Computed values

polar orthorhombic (Pca21) ZrO2 with Gd on 6.25% of the cation sites and compensating vacancies on 1.56% of the O sites, stress-free, one quasi-random Zr30Gd2O63 cell, single domain, axis 1 the long one and 3 along the polarization as counted from fluorite; r2SCAN+rVV10 (remark: not checked against measurements); piezoelectric stress constant e33 -1.22 C/m2; piezoelectric stress constant e31 -0.73 C/m2; piezoelectric stress constant e32 -1.68 C/m2; piezoelectric stress constant e15 -0.03 C/m2; piezoelectric stress constant e24 0.84 C/m2
B and Y co-doped wurtzite AlN (16.7% and 16.7% of cation sites, respectively), unstressed single-domain crystal, disorder represented by a single Al32B8Y8N48 quasirandom cell; r²SCAN (remark: not checked against measurements); piezoelectric stress constant e33 1.75 C/m2; piezoelectric stress constant e31 -0.47 C/m2; piezoelectric stress constant e15 -0.36 C/m2; effective e31 of a clamped film -1.15 C/m2
La-doped wurtzite GaN with La on 8.33% of cation sites, (0001) growth plane, 0% biaxial strain, one quasi-random Ga44La4N48 simulation cell, free of domain walls; r2SCAN+rVV10 (remark: not checked against measurements); piezoelectric stress constant e33 0.92 C/m2; piezoelectric stress constant e31 -0.48 C/m2; piezoelectric stress constant e15 -0.38 C/m2; effective e31 of a clamped film -0.77 C/m2
polar Pca2₁ phase of HfO2 with 18.8 cat.% Nd and compensating vacancies on 4.69% of O sites, cell and ions relaxed to zero stress, single Hf26Nd6O61 SQS cell, single-domain state, 1 along the long axis, 3 along P measured from the fluorite phase; DFT-LDA (remark: not checked against measurements; the polar phase is strongly distorted); piezoelectric stress constant e33 -0.83 C/m2; piezoelectric stress constant e31 -0.57 C/m2; piezoelectric stress constant e32 -0.49 C/m2; piezoelectric stress constant e15 0.15 C/m2; piezoelectric stress constant e24 0.50 C/m2
polar orthorhombic (Pca21) HfO2 with Cr on 12.5% of the cation sites and compensating vacancies on 3.12% of the O sites, stress-free, one quasi-random Hf28Cr4O62 cell, single domain, axis 1 the long one and 3 along the polarization as counted from fluorite; DFT-LDA (remark: not checked against measurements); piezoelectric stress constant e33 -1.18 C/m2; piezoelectric stress constant e31 -0.99 C/m2; piezoelectric stress constant e32 -1.25 C/m2; piezoelectric stress constant e15 -0.13 C/m2; piezoelectric stress constant e24 0.57 C/m2
Lu-doped wurtzite AlN with Lu on 8.33% of cation sites, (0001) growth plane, +3% biaxial strain, one quasi-random Al44Lu4N48 simulation cell, free of domain walls; r2SCAN+rVV10 (remark: not checked against measurements); piezoelectric stress constant e33 2.39 C/m2; piezoelectric stress constant e31 -0.50 C/m2; piezoelectric stress constant e15 -0.11 C/m2; effective e31 of a clamped film -1.55 C/m2
Ti-doped polar orthorhombic ZrO2 (Pca2₁) with Ti on 6.25% of cation sites, (111) film, -1% biaxial strain, Zr30Ti2O64 SQS cell, single domain, axis 1 = long axis, axis 3 ∥ P (fluorite reference); r²SCAN (remark: not checked against measurements); piezoelectric stress constant e33 -2.01 C/m2; piezoelectric stress constant e31 -2.58 C/m2; piezoelectric stress constant e32 -2.42 C/m2; piezoelectric stress constant e15 -0.45 C/m2; piezoelectric stress constant e24 0.72 C/m2
Be and Hf co-doped wurtzite GaN (12.5% and 12.5% of cation sites, respectively), unstressed single-domain crystal, disorder represented by a single Ga36Be6Hf6N48 quasirandom cell; r²SCAN (remark: not checked against measurements); piezoelectric stress constant e33 1.66 C/m2; piezoelectric stress constant e31 -0.53 C/m2; piezoelectric stress constant e15 -0.19 C/m2; effective e31 of a clamped film -1.20 C/m2